Calculated properties

| Formula | Space group | System | Functional | Result |
|---|---|---|---|---|
| Pt4Zn3Ga | Pmmm | - | DFT (PBEsol) | resistivity of a square wire of width 8 nm at 300 K, including spin-orbit coupling 14.0 μΩ·cm |
| Na2InGaSn4 | I-42d | - | r2SCAN meta-GGA | density 5.11 g/cc; ΔE vs. competing phases 7 meV/atom; crystal binding energy relative to isolated atoms 2.76 eV atom⁻¹ |
| Ni4Be5Si2 | P-3m1 | - | DFT (PBEsol) | V/N 9.7 Å³/atom |
| ZnGe2Se | R3m | temperature: 300, grain: 20 | Boltzmann equation in PET-MAD, on a structure that the potential relaxed and DFT didn't | mean phonon thermal conductivity κph at 300 K and 20 nm grain size from the Boltzmann transport equation with a machine-learned interatomic potential 4.32 W/(m·K) |